With hybrid DFT (HSE06), we obtain for Ba2SrInC (P4/mmm) a calculated band gap of 0.00 eV.